Computed values

We ran MS2 on WAl3 in I4/mmm and found that its density of electronic states g(E) within roughly 0.2 eV on either side of the Fermi level is 0.659 states/eV per atom.
We ran PBE on MoRu in P4/mmm and found that its density of electronic states g(E) within roughly 0.2 eV on either side of the Fermi level is 1.086 states/eV per atom and its Fermi velocity averaged over the Fermi surface is 5.878 10⁵ m/s.
We ran PBEsol on ZrBi in P63/mmc and found that its density of electronic states g(E) within roughly 0.2 eV on either side of the Fermi level is 0.466 states/eV per atom.
When SnSSe in P63mc is calculated with PBEsol, the density of electronic states g(E) within roughly 0.2 eV on either side of the Fermi level is 0.389 states/eV per atom.
We ran r2SCAN+D3(BJ) on Cu2ZnPbS4 in I-42m and found that its density of electronic states g(E) within roughly 0.2 eV on either side of the Fermi level is 0.240 states/eV per atom.
When Pd3GaBiS2 in R-3m (ε_biax = +3% in the (10-10) plane) is calculated with LDA, the density of electronic states g(E) within roughly 0.2 eV on either side of the Fermi level is 0.425 states/eV per atom.
We ran r²SCAN on WAl in Cmmm and found that its density of electronic states g(E) within roughly 0.2 eV on either side of the Fermi level is 0.414 states/eV per atom, its Fermi velocity averaged over the Fermi surface is 7.365 10⁵ m/s, its Hill-averaged shear modulus G_H is 90.04 GPa, its polycrystalline Young's modulus (Hill) is 236.5 GPa, its VRH Poisson's ratio is 0.314 and its polycrystalline longitudinal elastic wave velocity v_l is 5.363 km/s.
We ran LDA on ZrN in P63/mmc and found that its density of electronic states g(E) within roughly 0.2 eV on either side of the Fermi level is 0.373 states/eV per atom.
When AgIn in P4/mmm is calculated with r²SCAN, the density of electronic states g(E) within roughly 0.2 eV on either side of the Fermi level is 0.319 states/eV per atom and the Fermi velocity averaged over the Fermi surface is 12.88 10⁵ m/s.
We ran PBE on HfWCGe in R3m (on the lattice of HfWCSi) and found that its density of electronic states g(E) within roughly 0.2 eV on either side of the Fermi level is 0.356 states/eV per atom and its Fermi velocity averaged over the Fermi surface is 4.412 10⁵ m/s.
When MoReS4 in P-6m2 (using the MoReSe4 cell parameters) is calculated with PBE, the density of electronic states g(E) within roughly 0.2 eV on either side of the Fermi level is 0.478 states/eV per atom.
We ran r²SCAN on Ti2ZrMoC4 in C2/m (+2.25% biaxial (001) strain at constant perpendicular cell length) and found that its density of electronic states g(E) within roughly 0.2 eV on either side of the Fermi level is 0.344 states/eV per atom, its strain energy per atom is 21.54 meV atom⁻¹ and its mean in-plane stress σ_∥ (positive = tensile) is 13.49 GPa.
We ran PBEsol on LuYPCl in R3m and found that its density of electronic states g(E) within roughly 0.2 eV on either side of the Fermi level is 0.375 states/eV per atom and its Fermi velocity averaged over the Fermi surface is 5.154 10⁵ m/s.
When ordered ReSe1.5Te0.5 in P3m1 (using the W2Se3Te cell parameters) is calculated with PBE+D3(BJ), the density of electronic states g(E) within roughly 0.2 eV on either side of the Fermi level is 0.790 states/eV per atom, the DOS spin polarization near E_F is 17.98 % and the largest local spin magnetic moment μ_spin is 0.412 μB.
When BaPd5 in P6/mmm (+4.5% shear strain between [11-20] and [1-100]) is calculated with optB88-vdW, the density of electronic states g(E) within roughly 0.2 eV on either side of the Fermi level is 0.867 states/eV per atom.
When ordered TaW0.5Mo0.5C2 in Amm2 (ε_biax = -1.5% in the (010) plane) is calculated with PBE, the density of electronic states g(E) within roughly 0.2 eV on either side of the Fermi level is 0.618 states/eV per atom.
When Zr2CdP2 in P4mm (pressure: 10 GPa) is calculated with PBEsol, the density of electronic states g(E) within roughly 0.2 eV on either side of the Fermi level is 0.590 states/eV per atom.
When SnPtTe4 in P2/m is calculated with r²SCAN, the density of electronic states g(E) within roughly 0.2 eV on either side of the Fermi level is 0.357 states/eV per atom.
When γ-MoC in P-6m2 is calculated with LDA, the density of electronic states g(E) within roughly 0.2 eV on either side of the Fermi level is 0.211 states/eV per atom and the Fermi velocity averaged over the Fermi surface is 5.794 10⁵ m/s.
We ran PBE on hcp Cd in P63/mmc (at 2 GPa) and found that its density of electronic states g(E) within roughly 0.2 eV on either side of the Fermi level is 0.214 states/eV per atom and its Fermi velocity averaged over the Fermi surface is 13.63 10⁵ m/s.
We ran LDA on a sheet of SnMoSe4 (on the lattice of SnMoS4) and found that its density of electronic states g(E) within roughly 0.2 eV on either side of the Fermi level is 0.367 states/eV per atom.
We ran PBE on Sc3AlN in Pm-3m and found that its density of electronic states g(E) within roughly 0.2 eV on either side of the Fermi level is 0.479 states/eV per atom, its direction-averaged Drude plasma frequency is 2.991 eV and its direction-averaged resistivity scaling figure of merit (ρ_0λ) is 19.37 10⁻¹⁶ Ω m².
We ran PBE on HfVSi4 in Amm2 and found that its density of electronic states g(E) within roughly 0.2 eV on either side of the Fermi level is 0.615 states/eV per atom.
We ran PBEsol on CaCuOS in Pmmm (at 5 GPa) (remark: doubtful) and found that its density of electronic states g(E) within roughly 0.2 eV on either side of the Fermi level is 0.226 states/eV per atom.